Computed values

When Ti₂PbBaO₆ (R3m) is calculated with LDA (remark: doubtful: it includes the strain energy of another functional's geometry), the energy of mixing ΔE_mix (reference states: BaTiO₃ and PbTiO₃, both in space group R3m) is 1.502 meV/atom.